Relaxed structures from a DFT study of these cases:
- RuO4 adsorbed on Ru(0001), with a full layer of H in fcc hollows
- the reaction RuO4 → RuO3* + O* on Ru(0001), with a full layer of H in fcc hollows

They can include metastable forms and reference structures, such as a clean host or a free molecule. Learned potentials proposed many of the starting structures, and made any amorphous part.

A slab (H16O4Ru65), relaxed in r2SCAN+rVV10 with the first 32 atoms held:
85
Lattice="10.788 0 0 -5.394 9.3427 0 0 0 25" pbc="T T F"
Ru 0 1.557 6
Ru 2.697 1.557 6
Ru 5.394 1.557 6
Ru 8.091 1.557 6
Ru -1.348 3.893 6
Ru 1.348 3.893 6
Ru 4.045 3.893 6
Ru 6.743 3.893 6
Ru -2.697 6.228 6
Ru 0 6.228 6
Ru 2.697 6.228 6
Ru 5.394 6.228 6
Ru -4.045 8.564 6
Ru -1.348 8.564 6
Ru 1.348 8.564 6
Ru 4.045 8.564 6
Ru 1.348 0.779 8.126
Ru 4.045 0.779 8.126
Ru 6.743 0.779 8.126
Ru 9.44 0.779 8.126
Ru 0 3.114 8.126
Ru 2.697 3.114 8.126
Ru 5.394 3.114 8.126
Ru 8.091 3.114 8.126
Ru -1.348 5.45 8.126
Ru 1.348 5.45 8.126
Ru 4.045 5.45 8.126
Ru 6.743 5.45 8.126
Ru -2.697 7.786 8.126
Ru 0 7.786 8.126
Ru 2.697 7.786 8.126
Ru 5.394 7.786 8.126
Ru -0.008 1.556 10.216
Ru 2.705 1.552 10.226
Ru 8.083 1.561 10.226
Ru 1.343 3.903 10.22
Ru 4.045 3.896 10.242
Ru 6.745 3.89 10.222
Ru -2.696 6.231 10.216
Ru -0.007 6.234 10.231
Ru 2.692 6.232 10.235
Ru 5.391 6.236 10.231
Ru -4.052 8.566 10.242
Ru 1.348 8.569 10.235
Ru 4.044 8.568 10.231
Ru 5.383 1.55 10.253
Ru -1.341 3.883 10.27
Ru -1.35 8.577 10.252
Ru 1.356 0.829 12.328
Ru 6.722 0.785 12.338
Ru 0.039 3.115 12.348
Ru 2.649 3.099 12.338
Ru 5.422 3.131 12.332
Ru 8.055 3.135 12.338
Ru -1.359 5.464 12.342
Ru 1.336 5.481 12.338
Ru 4.042 5.465 12.335
Ru 6.738 5.454 12.328
Ru -2.699 7.753 12.332
Ru -0.004 7.781 12.343
Ru 2.688 7.768 12.338
Ru 5.389 7.757 12.334
Ru 4.028 0.794 12.476
Ru 9.416 0.783 12.476
H 9.414 2.354 13.343
H 4.08 2.594 13.307
H 2.68 4.693 13.344
H -2.896 9.181 13.299
H 5.379 9.339 13.329
H 6.708 2.318 13.41
H -2.694 4.67 13.379
H -0.003 4.697 13.364
H 5.39 4.67 13.371
H -4.046 7.007 13.379
H -1.353 7.042 13.402
H 1.352 7.001 13.388
H 4.042 7.014 13.391
H 0.078 9.297 13.365
H 2.694 9.339 13.371
O 1.489 2.254 13.882
H 9.476 0.798 14.069
O 3.748 0.942 14.582
Ru 2.336 1.643 15.49
O 1.438 0.372 16.137
O 2.849 2.996 16.35

A slab (H16O4Ru65), relaxed in r2SCAN+rVV10 with the first 32 atoms held:
85
Lattice="10.788 0 0 -5.394 9.3427 0 0 0 25" pbc="T T F"
Ru 0 1.557 6
Ru 2.697 1.557 6
Ru 5.394 1.557 6
Ru 8.091 1.557 6
Ru -1.348 3.893 6
Ru 1.348 3.893 6
Ru 4.045 3.893 6
Ru 6.743 3.893 6
Ru -2.697 6.228 6
Ru 0 6.228 6
Ru 2.697 6.228 6
Ru 5.394 6.228 6
Ru -4.045 8.564 6
Ru -1.348 8.564 6
Ru 1.348 8.564 6
Ru 4.045 8.564 6
Ru 1.348 0.779 8.126
Ru 4.045 0.779 8.126
Ru 6.743 0.779 8.126
Ru 9.44 0.779 8.126
Ru 0 3.114 8.126
Ru 2.697 3.114 8.126
Ru 5.394 3.114 8.126
Ru 8.091 3.114 8.126
Ru -1.348 5.45 8.126
Ru 1.348 5.45 8.126
Ru 4.045 5.45 8.126
Ru 6.743 5.45 8.126
Ru -2.697 7.786 8.126
Ru 0 7.786 8.126
Ru 2.697 7.786 8.126
Ru 5.394 7.786 8.126
Ru -0.008 1.557 10.222
Ru 2.697 1.557 10.222
Ru 5.39 1.56 10.234
Ru 8.091 1.56 10.237
Ru -1.355 3.896 10.245
Ru 1.344 3.9 10.221
Ru 6.74 3.891 10.233
Ru -2.696 6.231 10.235
Ru -0.003 6.227 10.237
Ru 2.696 6.226 10.239
Ru 5.389 6.232 10.232
Ru -1.354 8.566 10.234
Ru 1.346 8.566 10.232
Ru 4.047 8.567 10.239
Ru 4.043 3.893 10.259
Ru -4.047 8.567 10.26
Ru 1.349 0.808 12.348
Ru 4.064 0.767 12.345
Ru 6.744 0.784 12.34
Ru 9.418 0.765 12.346
Ru 2.67 3.099 12.348
Ru 5.409 3.114 12.347
Ru 8.084 3.112 12.345
Ru 6.741 5.45 12.335
Ru -1.349 5.457 12.347
Ru 1.349 5.476 12.344
Ru -2.687 7.774 12.348
Ru -0.004 7.783 12.34
Ru 2.702 7.783 12.344
Ru 0.04 3.092 12.359
Ru 4.049 5.459 12.351
Ru 5.386 7.78 12.35
H 5.384 0.007 13.384
H 8.091 0.001 13.384
H 4.071 2.322 13.353
H 6.745 2.336 13.393
H 9.423 2.329 13.357
H -2.686 4.666 13.377
H -0.004 4.689 13.357
H 2.703 4.698 13.361
H 5.384 4.662 13.382
H -4.042 7.013 13.377
H -1.346 7 13.392
H 1.347 7.01 13.383
H 4.041 7.008 13.396
H -2.674 9.33 13.359
H 5.375 9.331 13.363
O 1.293 2.373 13.845
H 3.073 1.385 15.083
Ru 1.077 2.533 15.731
O 2.705 1.626 15.953
O -0.233 1.554 16.125
O 1.238 4.177 16.053

A slab (H16O4Ru65), relaxed in r2SCAN+rVV10 with the first 32 atoms held:
85
Lattice="10.788 0 0 -5.394 9.3427 0 0 0 25" pbc="T T F"
Ru 0 1.557 6
Ru 2.697 1.557 6
Ru 5.394 1.557 6
Ru 8.091 1.557 6
Ru -1.348 3.893 6
Ru 1.348 3.893 6
Ru 4.045 3.893 6
Ru 6.743 3.893 6
Ru -2.697 6.228 6
Ru 0 6.228 6
Ru 2.697 6.228 6
Ru 5.394 6.228 6
Ru -4.045 8.564 6
Ru -1.348 8.564 6
Ru 1.348 8.564 6
Ru 4.045 8.564 6
Ru 1.348 0.779 8.126
Ru 4.045 0.779 8.126
Ru 6.743 0.779 8.126
Ru 9.44 0.779 8.126
Ru 0 3.114 8.126
Ru 2.697 3.114 8.126
Ru 5.394 3.114 8.126
Ru 8.091 3.114 8.126
Ru -1.348 5.45 8.126
Ru 1.348 5.45 8.126
Ru 4.045 5.45 8.126
Ru 6.743 5.45 8.126
Ru -2.697 7.786 8.126
Ru 0 7.786 8.126
Ru 2.697 7.786 8.126
Ru 5.394 7.786 8.126
Ru -0.003 1.559 10.246
Ru 2.692 1.559 10.238
Ru 5.391 1.561 10.229
Ru 8.09 1.559 10.238
Ru -1.351 3.894 10.237
Ru 1.344 3.893 10.237
Ru 4.043 3.895 10.232
Ru 6.739 3.895 10.231
Ru -2.702 6.23 10.229
Ru -0.003 6.23 10.235
Ru 2.695 6.23 10.229
Ru 5.391 6.23 10.231
Ru -4.05 8.568 10.238
Ru -1.352 8.566 10.235
Ru 1.346 8.566 10.235
Ru 4.043 8.568 10.238
Ru 4.046 0.78 12.342
Ru 6.738 0.78 12.342
Ru 2.698 3.117 12.344
Ru 5.392 3.113 12.342
Ru 8.086 3.117 12.344
Ru -1.352 5.454 12.342
Ru 1.348 5.454 12.342
Ru 4.042 5.452 12.341
Ru 6.743 5.452 12.342
Ru -2.698 7.785 12.342
Ru -0.002 7.787 12.342
Ru 2.693 7.785 12.342
Ru 5.392 7.783 12.344
Ru 1.352 0.777 12.353
Ru 9.432 0.777 12.354
Ru -0.002 3.121 12.354
H 5.393 0.003 13.378
H 4.041 2.336 13.38
H 6.743 2.335 13.38
H 1.38 2.358 13.352
H 9.404 2.358 13.353
H -2.697 4.671 13.38
H -0.001 4.722 13.364
H 2.692 4.672 13.379
H 5.392 4.673 13.372
H -4.048 7.01 13.38
H -1.352 7.008 13.378
H 1.348 7.007 13.378
H 4.044 7.011 13.379
H -2.656 9.319 13.365
H 2.652 9.319 13.365
H 5.391 9.304 13.352
O 1.367 0.762 15.357
O 9.402 0.764 15.358
O -0.008 3.147 15.356
Ru -0.008 1.558 15.973
O -0.008 1.559 17.66

A slab (H16O4Ru65), relaxed in r2SCAN+rVV10 with the first 32 atoms held:
85
Lattice="10.788 0 0 -5.394 9.3427 0 0 0 25" pbc="T T F"
Ru 0 1.557 6
Ru 2.697 1.557 6
Ru 5.394 1.557 6
Ru 8.091 1.557 6
Ru -1.348 3.893 6
Ru 1.348 3.893 6
Ru 4.045 3.893 6
Ru 6.743 3.893 6
Ru -2.697 6.228 6
Ru 0 6.228 6
Ru 2.697 6.228 6
Ru 5.394 6.228 6
Ru -4.045 8.564 6
Ru -1.348 8.564 6
Ru 1.348 8.564 6
Ru 4.045 8.564 6
Ru 1.348 0.779 8.126
Ru 4.045 0.779 8.126
Ru 6.743 0.779 8.126
Ru 9.44 0.779 8.126
Ru 0 3.114 8.126
Ru 2.697 3.114 8.126
Ru 5.394 3.114 8.126
Ru 8.091 3.114 8.126
Ru -1.348 5.45 8.126
Ru 1.348 5.45 8.126
Ru 4.045 5.45 8.126
Ru 6.743 5.45 8.126
Ru -2.697 7.786 8.126
Ru 0 7.786 8.126
Ru 2.697 7.786 8.126
Ru 5.394 7.786 8.126
Ru -0.004 1.556 10.215
Ru 2.704 1.558 10.248
Ru 8.084 1.561 10.224
Ru -1.348 3.894 10.242
Ru 1.349 3.898 10.229
Ru 6.737 3.892 10.221
Ru -2.698 6.229 10.225
Ru -0.003 6.233 10.224
Ru 2.695 6.228 10.235
Ru 5.391 6.23 10.23
Ru -1.349 8.574 10.248
Ru 1.345 8.568 10.238
Ru 4.041 8.563 10.231
Ru 5.383 1.551 10.251
Ru 4.036 3.892 10.259
Ru -4.047 8.577 10.256
Ru 1.322 0.784 12.311
Ru 6.757 0.782 12.344
Ru 9.446 0.791 12.336
Ru -0.006 3.114 12.291
Ru 5.436 3.143 12.331
Ru 8.075 3.114 12.336
Ru 1.339 5.449 12.342
Ru -1.355 5.459 12.335
Ru 4.049 5.462 12.348
Ru 6.741 5.45 12.334
Ru -2.706 7.774 12.341
Ru 0 7.771 12.342
Ru 2.698 7.786 12.342
Ru 5.381 7.773 12.346
Ru 2.635 3.095 12.371
Ru 4.034 0.78 12.471
H 4.106 2.492 13.236
H 2.694 4.741 13.348
H -2.88 9.221 13.329
H 8.107 0.009 13.37
H 10.763 0.011 13.371
H -1.336 2.332 13.368
H 6.723 2.316 13.404
H -2.69 4.672 13.37
H 0.023 4.653 13.376
H 5.379 4.667 13.388
H -1.346 7.039 13.397
H 1.344 6.996 13.374
H 4.039 7.014 13.394
H 6.741 7 13.375
H 0.188 9.232 13.351
O 2.072 2.514 14.474
O 4.073 0.758 14.558
H 1.413 3.122 14.841
Ru 3.086 1.582 15.846
O 2.111 0.412 16.564
O 4.088 2.648 16.675

A slab (H16O4Ru65), relaxed in r2SCAN+rVV10 with the first 32 atoms held:
85
Lattice="10.788 0 0 -5.394 9.3427 0 0 0 25" pbc="T T F"
Ru 0 1.557 6
Ru 2.697 1.557 6
Ru 5.394 1.557 6
Ru 8.091 1.557 6
Ru -1.348 3.893 6
Ru 1.348 3.893 6
Ru 4.045 3.893 6
Ru 6.743 3.893 6
Ru -2.697 6.228 6
Ru 0 6.228 6
Ru 2.697 6.228 6
Ru 5.394 6.228 6
Ru -4.045 8.564 6
Ru -1.348 8.564 6
Ru 1.348 8.564 6
Ru 4.045 8.564 6
Ru 1.348 0.779 8.126
Ru 4.045 0.779 8.126
Ru 6.743 0.779 8.126
Ru 9.44 0.779 8.126
Ru 0 3.114 8.126
Ru 2.697 3.114 8.126
Ru 5.394 3.114 8.126
Ru 8.091 3.114 8.126
Ru -1.348 5.45 8.126
Ru 1.348 5.45 8.126
Ru 4.045 5.45 8.126
Ru 6.743 5.45 8.126
Ru -2.697 7.786 8.126
Ru 0 7.786 8.126
Ru 2.697 7.786 8.126
Ru 5.394 7.786 8.126
Ru 2.689 1.559 10.241
Ru 5.39 1.558 10.221
Ru 8.092 1.56 10.241
Ru -1.352 3.891 10.225
Ru 1.348 3.891 10.226
Ru 4.046 3.891 10.228
Ru 6.737 3.892 10.228
Ru -2.701 6.227 10.224
Ru -0.003 6.232 10.229
Ru 2.696 6.228 10.224
Ru 5.391 6.233 10.217
Ru -1.354 8.568 10.235
Ru 1.348 8.567 10.235
Ru -0.003 1.546 10.272
Ru -4.045 8.577 10.25
Ru 4.039 8.576 10.251
Ru 4.055 0.78 12.339
Ru 6.729 0.78 12.339
Ru 2.693 3.12 12.338
Ru 5.393 3.11 12.333
Ru 8.091 3.119 12.338
Ru -0.002 3.152 12.337
Ru -1.356 5.458 12.333
Ru 1.35 5.458 12.334
Ru 4.046 5.453 12.333
Ru 6.739 5.452 12.333
Ru 5.392 7.719 12.32
Ru -2.692 7.777 12.339
Ru -0.003 7.781 12.336
Ru 2.687 7.778 12.34
Ru 1.355 0.79 12.439
Ru 9.428 0.79 12.44
H 5.393 9.214 13.212
H 5.392 0.011 13.374
H 4.017 2.325 13.382
H 6.768 2.324 13.383
H -1.34 2.558 13.364
H 1.337 2.563 13.365
H -0.001 4.688 13.374
H 2.711 4.677 13.366
H 5.393 4.66 13.366
H 8.074 4.678 13.367
H -4.042 7.024 13.39
H -1.35 6.997 13.376
H 1.345 6.997 13.376
H 4.037 7.024 13.391
H -2.524 9.244 13.356
H 2.522 9.244 13.356
O 1.341 0.794 14.623
O 9.444 0.788 14.625
Ru -0.001 0.97 15.772
O -0.004 2.544 16.382
O 5.396 9.009 16.841

A slab (H16O4Ru65), relaxed in r2SCAN+rVV10 with the first 32 atoms held:
85
Lattice="10.788 0 0 -5.394 9.3427 0 0 0 25" pbc="T T F"
Ru 0 1.557 6
Ru 2.697 1.557 6
Ru 5.394 1.557 6
Ru 8.091 1.557 6
Ru -1.348 3.893 6
Ru 1.348 3.893 6
Ru 4.045 3.893 6
Ru 6.743 3.893 6
Ru -2.697 6.228 6
Ru 0 6.228 6
Ru 2.697 6.228 6
Ru 5.394 6.228 6
Ru -4.045 8.564 6
Ru -1.348 8.564 6
Ru 1.348 8.564 6
Ru 4.045 8.564 6
Ru 1.348 0.779 8.126
Ru 4.045 0.779 8.126
Ru 6.743 0.779 8.126
Ru 9.44 0.779 8.126
Ru 0 3.114 8.126
Ru 2.697 3.114 8.126
Ru 5.394 3.114 8.126
Ru 8.091 3.114 8.126
Ru -1.348 5.45 8.126
Ru 1.348 5.45 8.126
Ru 4.045 5.45 8.126
Ru 6.743 5.45 8.126
Ru -2.697 7.786 8.126
Ru 0 7.786 8.126
Ru 2.697 7.786 8.126
Ru 5.394 7.786 8.126
Ru -0.012 1.554 10.244
Ru 2.695 1.554 10.221
Ru 5.393 1.559 10.223
Ru 8.094 1.553 10.249
Ru 1.342 3.898 10.22
Ru 4.043 3.895 10.237
Ru 6.743 3.893 10.222
Ru -2.698 6.231 10.233
Ru -0.003 6.23 10.234
Ru 2.696 6.232 10.223
Ru 5.391 6.233 10.221
Ru -1.351 8.565 10.235
Ru 1.346 8.566 10.238
Ru 4.041 8.574 10.25
Ru -1.34 3.89 10.264
Ru -4.047 8.578 10.264
Ru 4.041 0.788 12.34
Ru 6.724 0.784 12.342
Ru 0.038 3.105 12.35
Ru 2.709 3.122 12.279
Ru 5.408 3.116 12.334
Ru 8.062 3.132 12.338
Ru 1.352 5.445 12.34
Ru -1.354 5.467 12.349
Ru 4.052 5.463 12.334
Ru 6.739 5.45 12.333
Ru -2.689 7.777 12.349
Ru -0.007 7.783 12.343
Ru 2.688 7.77 12.342
Ru 5.393 7.753 12.337
Ru 1.358 0.823 12.354
Ru 9.434 0.779 12.459
H -1.399 2.531 13.29
H -5.25 9.203 13.286
H 2.723 0 13.362
H 5.377 0.008 13.372
H 4.014 2.334 13.369
H 6.76 2.316 13.403
H 2.68 4.649 13.368
H -2.696 4.671 13.379
H 0.012 4.696 13.363
H 5.391 4.671 13.372
H -4.048 7.01 13.38
H -1.345 7.012 13.398
H 1.345 6.991 13.374
H 4.034 7.035 13.403
H 2.499 9.231 13.352
O 0.888 2.057 14.341
O 9.394 0.749 14.549
H 1.677 2.518 14.673
Ru -0.253 1.409 15.805
O 0.474 0.109 16.586
O -1.004 2.707 16.568

A slab (H16Ru64), relaxed in r2SCAN+rVV10 with the first 32 atoms held:
80
Lattice="10.788 0 0 -5.394 9.3427 0 0 0 25" pbc="T T F"
Ru 0 1.557 6
Ru 2.697 1.557 6
Ru 5.394 1.557 6
Ru 8.091 1.557 6
Ru -1.348 3.893 6
Ru 1.348 3.893 6
Ru 4.045 3.893 6
Ru 6.743 3.893 6
Ru -2.697 6.228 6
Ru 0 6.228 6
Ru 2.697 6.228 6
Ru 5.394 6.228 6
Ru -4.045 8.564 6
Ru -1.348 8.564 6
Ru 1.348 8.564 6
Ru 4.045 8.564 6
Ru 1.348 0.779 8.126
Ru 4.045 0.779 8.126
Ru 6.743 0.779 8.126
Ru 9.44 0.779 8.126
Ru 0 3.114 8.126
Ru 2.697 3.114 8.126
Ru 5.394 3.114 8.126
Ru 8.091 3.114 8.126
Ru -1.348 5.45 8.126
Ru 1.348 5.45 8.126
Ru 4.045 5.45 8.126
Ru 6.743 5.45 8.126
Ru -2.697 7.786 8.126
Ru 0 7.786 8.126
Ru 2.697 7.786 8.126
Ru 5.394 7.786 8.126
Ru 0.004 1.552 10.233
Ru 2.691 1.557 10.229
Ru 5.391 1.554 10.238
Ru 8.085 1.557 10.233
Ru -1.349 3.89 10.241
Ru 1.34 3.896 10.229
Ru 4.037 3.897 10.239
Ru 6.739 3.895 10.242
Ru -2.704 6.234 10.241
Ru -0.008 6.228 10.232
Ru 2.699 6.237 10.236
Ru 5.389 6.229 10.233
Ru -4.052 8.574 10.233
Ru -1.353 8.559 10.229
Ru 1.354 8.565 10.237
Ru 4.042 8.566 10.236
Ru 1.399 0.811 12.292
Ru 4.007 0.768 12.31
Ru 6.718 0.782 12.344
Ru 0.021 3.124 12.314
Ru 2.665 3.091 12.315
Ru 5.385 3.112 12.34
Ru 8.067 3.139 12.335
Ru -1.359 5.448 12.347
Ru 1.346 5.429 12.341
Ru 4.032 5.431 12.343
Ru 6.748 5.423 12.336
Ru -2.683 7.804 12.314
Ru -0.023 7.799 12.342
Ru 2.65 7.763 12.34
Ru 9.44 0.803 12.476
Ru 5.413 7.78 12.476
H 0.01 0.011 13.351
H 5.37 0.001 13.373
H 3.996 2.309 13.365
H 6.725 2.323 13.39
H -1.351 2.354 13.354
H 0.019 4.665 13.381
H 2.683 4.655 13.373
H 5.372 4.669 13.387
H 8.083 4.671 13.395
H -4.038 6.997 13.357
H -1.347 7.032 13.383
H 1.334 7.002 13.376
H 4.031 7.006 13.358
H 2.687 9.335 13.36
H 9.469 0.796 14.068
H 5.421 7.812 14.068

A slab (H16O4Ru65), relaxed in r2SCAN+rVV10 with the first 32 atoms held:
85
Lattice="10.788 0 0 -5.394 9.3427 0 0 0 25" pbc="T T F"
Ru 0 1.557 6
Ru 2.697 1.557 6
Ru 5.394 1.557 6
Ru 8.091 1.557 6
Ru -1.348 3.893 6
Ru 1.348 3.893 6
Ru 4.045 3.893 6
Ru 6.743 3.893 6
Ru -2.697 6.228 6
Ru 0 6.228 6
Ru 2.697 6.228 6
Ru 5.394 6.228 6
Ru -4.045 8.564 6
Ru -1.348 8.564 6
Ru 1.348 8.564 6
Ru 4.045 8.564 6
Ru 1.348 0.779 8.126
Ru 4.045 0.779 8.126
Ru 6.743 0.779 8.126
Ru 9.44 0.779 8.126
Ru 0 3.114 8.126
Ru 2.697 3.114 8.126
Ru 5.394 3.114 8.126
Ru 8.091 3.114 8.126
Ru -1.348 5.45 8.126
Ru 1.348 5.45 8.126
Ru 4.045 5.45 8.126
Ru 6.743 5.45 8.126
Ru -2.697 7.786 8.126
Ru 0 7.786 8.126
Ru 2.697 7.786 8.126
Ru 5.394 7.786 8.126
Ru 0.002 1.553 10.229
Ru 8.086 1.564 10.226
Ru -1.358 3.891 10.221
Ru 1.341 3.901 10.216
Ru 4.051 3.898 10.22
Ru 6.744 3.892 10.216
Ru -2.698 6.241 10.238
Ru -0.009 6.227 10.225
Ru 2.698 6.231 10.235
Ru 5.388 6.227 10.224
Ru 1.354 8.573 10.216
Ru 4.046 8.577 10.228
Ru 2.694 1.547 10.263
Ru 5.38 1.546 10.253
Ru -4.046 8.574 10.253
Ru -1.362 8.576 10.262
Ru 6.726 0.773 12.326
Ru 5.406 3.122 12.329
Ru 8.059 3.145 12.315
Ru 4.023 5.425 12.325
Ru 6.749 5.411 12.315
Ru -1.343 5.456 12.337
Ru 1.351 5.492 12.325
Ru 0.005 7.776 12.334
Ru 2.666 7.767 12.316
Ru 4.066 0.793 12.422
Ru 0.071 3.103 12.354
Ru 2.644 3.127 12.379
Ru -2.692 7.743 12.363
Ru 5.382 7.771 12.431
Ru 1.36 0.846 12.471
Ru 9.403 0.796 12.455
H 9.424 2.355 13.332
H -0.021 4.655 13.342
H 4.03 7.007 13.337
H 8.101 0.005 13.368
H 6.698 2.312 13.386
H 4.057 2.705 13.376
H -2.691 4.714 13.394
H 2.672 4.707 13.372
H 5.406 4.662 13.369
H 6.455 6.827 13.384
H 1.364 7.023 13.38
H 0.144 9.246 13.374
H 5.301 9.337 13.373
H -0.922 6.775 13.452
O 1.359 2.406 13.739
H 9.499 0.829 14.047
H 5.467 7.819 14.024
O -2.618 7.675 14.391
O 3.827 0.915 14.451
Ru 2.298 0.032 14.716
O 1.077 0.358 15.816

A slab (H16O4Ru65), relaxed in r2SCAN+rVV10 with the first 32 atoms held:
85
Lattice="10.788 0 0 -5.394 9.3427 0 0 0 25" pbc="T T F"
Ru 0 1.557 6
Ru 2.697 1.557 6
Ru 5.394 1.557 6
Ru 8.091 1.557 6
Ru -1.348 3.893 6
Ru 1.348 3.893 6
Ru 4.045 3.893 6
Ru 6.743 3.893 6
Ru -2.697 6.228 6
Ru 0 6.228 6
Ru 2.697 6.228 6
Ru 5.394 6.228 6
Ru -4.045 8.564 6
Ru -1.348 8.564 6
Ru 1.348 8.564 6
Ru 4.045 8.564 6
Ru 1.348 0.779 8.126
Ru 4.045 0.779 8.126
Ru 6.743 0.779 8.126
Ru 9.44 0.779 8.126
Ru 0 3.114 8.126
Ru 2.697 3.114 8.126
Ru 5.394 3.114 8.126
Ru 8.091 3.114 8.126
Ru -1.348 5.45 8.126
Ru 1.348 5.45 8.126
Ru 4.045 5.45 8.126
Ru 6.743 5.45 8.126
Ru -2.697 7.786 8.126
Ru 0 7.786 8.126
Ru 2.697 7.786 8.126
Ru 5.394 7.786 8.126
Ru 0.002 1.553 10.229
Ru 8.086 1.564 10.226
Ru -1.358 3.891 10.221
Ru 1.341 3.901 10.216
Ru 4.051 3.898 10.22
Ru 6.744 3.892 10.216
Ru -2.698 6.241 10.238
Ru -0.01 6.227 10.225
Ru 2.698 6.231 10.235
Ru 5.388 6.227 10.224
Ru 1.354 8.573 10.216
Ru 4.046 8.577 10.228
Ru 2.694 1.547 10.263
Ru 5.38 1.546 10.253
Ru -4.046 8.574 10.253
Ru -1.362 8.577 10.263
Ru 6.726 0.773 12.326
Ru 5.406 3.122 12.33
Ru 8.059 3.145 12.315
Ru 4.023 5.425 12.325
Ru 6.749 5.411 12.314
Ru -1.343 5.456 12.337
Ru 1.351 5.492 12.325
Ru 0.005 7.776 12.334
Ru 2.667 7.767 12.316
Ru 4.066 0.793 12.423
Ru 0.071 3.103 12.354
Ru 2.644 3.127 12.379
Ru -2.691 7.742 12.364
Ru 5.382 7.772 12.431
Ru 1.36 0.847 12.47
Ru 9.403 0.796 12.455
H 9.424 2.355 13.332
H -0.021 4.655 13.342
H 4.03 7.006 13.337
H 8.101 0.005 13.368
H 6.698 2.312 13.386
H 4.057 2.708 13.378
H -2.691 4.714 13.394
H 2.672 4.707 13.372
H 5.406 4.662 13.369
H 6.461 6.83 13.381
H 1.364 7.023 13.38
H 0.143 9.246 13.374
H 5.301 9.337 13.373
H -0.92 6.773 13.452
O 1.359 2.406 13.738
H 9.5 0.829 14.047
H 5.465 7.819 14.024
O -2.613 7.678 14.393
O 3.83 0.913 14.451
Ru 2.299 0.034 14.715
O 1.075 0.356 15.813
